Computed values

α-quartz SiO2 (space group P3221, trigonal), substitutional zirconium impurity at the silicon site (ZrSi), charge -1, spin 1/2, about C2 symmetry, nucleus: O with 2 Si at 1.61 to 1.63 Å, 3.42 Å from the atom with the most spin, mean of 2 alike; r2SCAN on HSE06 geometries (remark: a lower, rearranged state exists); quadrupole coupling eQVzz/h of ¹⁷O -5.08 MHz; net spin on the atom (in its Voronoi cell) 0.007 electrons